{"formula": "Sr2CaTi2O7", "sg": "I4mm", "xc": "vdW-DF-cx", "remark": "doubtful: it includes the strain energy of another functional's geometry", "formation energy [eV per atom]": -3.46}
{"formula": "V2CN", "sg": "P4/mmm", "xc": "vdW-DF-C09", "formation energy [eV per atom]": -1.05}
{"formula": "Ni3SSe2", "sg": "P3m1", "xc": "SevenNet-l3i5 (machine-learned potential)", "formation energy [eV per atom]": -0.28}
{"formula": "CsSnI2Br", "sg": "Imma", "case": "Imma site ordering", "xc": "PBEsol", "formation energy [eV per atom]": -1.20}
{"formula": "YSc3AlN5", "sg": "R3m", "xc": "PBEsol", "formation energy [eV per atom]": -1.81}
{"formula": "SnC6", "sg": "P6/mmm", "xc": "PBE", "formation energy [eV per atom]": 0.15}
{"formula": "RbGaTe2", "sg": "P63/mmc", "xc": "PBEsol", "formation energy [eV per atom]": -0.46}
{"formula": "La2FeNiGa4", "sg": "Amm2", "xc": "WC", "remark": "doubtful: it includes the strain energy of another functional's geometry", "formation energy [eV per atom]": -0.53}
{"formula": "AgCu2Sn", "sg": "F-43m", "xc": "r2SCAN", "remark": "doubtful: it includes the strain energy of another functional's geometry", "formation energy [eV per atom]": 0.18}
{"formula": "Bi2O2Te", "sg": "I4/mmm", "xc": "PBE", "formation energy [eV per atom]": -0.85}
{"formula": "SnWS4", "sg": "P2/m", "xc": "rev-vdW-DF2", "formation energy [eV per atom]": -0.54}
{"formula": "Ba3FeSb3", "sg": "Cmce", "xc": "PBE", "formation energy [eV per atom]": -0.77}
{"formula": "HfZr2TaO8", "sg": "Amm2", "xc": "PBE", "formation energy [eV per atom]": -3.10}
{"formula": "W4Ti3", "sg": "I4mm", "xc": "MACE-MPA-0 (machine-learned potential)", "formation energy [eV per atom]": 0.22}
{"formula": "PdNi3Si4", "sg": "Pm", "xc": "LDA", "remark": "doubtful: it includes the strain energy of another functional's geometry", "formation energy [eV per atom]": -0.58}
{"formula": "Nb3Co2Ni2Si5", "sg": "Pmm2", "xc": "r2SCAN", "remark": "doubtful: it includes the strain energy of another functional's geometry", "formation energy [eV per atom]": -0.37}